Calculated properties

The (001) surface of Ag2ZnF5 [Cmcm] (10.6 Å film) was studied in r²SCAN, where its average DOS within approximately ±0.2 eV of the Fermi level equals 0.644 states/eV per atom.